{"compound": "PtCoO₂(011̄2) (delafossite structure) with a Na(110) overlayer", "method": "r²SCAN+rVV10", "spacing [Å]": 1.67}
{"compound": "KCl(001) (rock salt structure) with a Ti(0001) overlayer", "method": "r²SCAN+rVV10", "spacing [Å]": 2.00}